First-principles data

rhombohedral BaMgNi3O8 (barium magnesium nickel oxide) in #166, (0001) slab, spin polarisation off | r²SCAN+U | ionization potential (IP) 3.23 eV
orthorhombic intermetallic Sr2Cu2Ga (1 2 1) surface in #71 | r2SCAN | work function 2.83 eV